Computed values

| Formula | Symmetry | System | Method | Remark | ΔE_sub [eV] |
|---|---|---|---|---|---|
| Li2Mg3As2Se | P4/mmm, no. 123 | I_Se, on 1 of 4 sublattice sites | PBE+D3(BJ) | doubtful: it includes the strain energy of another functional's geometry | 0.91 |
| InAl2N3 | P3m1, no. 156 | Ga_Al (site 2 of 4), on 1 of 12 sublattice sites | DFT-r2SCAN | - | 1.90 |
| 2H-tantalum(IV) sulfide | - | Br_S, on 1 of 16 sublattice sites | SevenNet-0 (machine-learned potential) | doubtful: it includes the strain energy of another functional's geometry | -0.02 |
| cubic strontium titanium oxide | - | In_Ti, on 1 of 8 sublattice sites | WC | doubtful: it includes the strain energy of another functional's geometry | 7.83 |
| InNa3O2 | Pmmm, no. 47 | Pb_In, on 1 of 4 sublattice sites | DFT (LDA) | doubtful: it includes the strain energy of another functional's geometry | 0.09 |
| WMo2Si6 | C222, no. 21 | P_Si (next to 4 Mo, 5 Si and 1 W), on 1 of 24 sublattice sites | PET-OMAD-S (machine-learned potential) | - | 0.54 |
| t-zirconium oxide | - | Sc_Zr, on 1 of 8 sublattice sites | DFT-PBEsol | doubtful | 2.72 |
| Ag3In | Cmmm, no. 65 | Pt_Ag (site 2 of 2), doped at 1 in 24, biaxially strained by +0.5% in the (110) plane | DFT-PBEsol | - | -0.46 |
| Sb3AsSe3 | R3m, no. 160 | S_As, on 1 of 4 sublattice sites | DFT-PBEsol | - | 1.25 |
| WN | P63/mmc | Ta substituting for W (site 2 of 2), 1 in 16 | DFT-PBEsol | doubtful | -1.73 |
| ZnSnSi2O7 | C2, no. 5 | Ge_Si, on 1 of 6 sublattice sites | r2SCAN+rVV10 | doubtful: it includes the strain energy of another functional's geometry | 3.67 |
| Mg2ZnO3 | P-3m1, no. 164 | Cu_Zn, on 1 of 6 sublattice sites | PET-OMat-S (machine-learned potential) | - | 2.13 |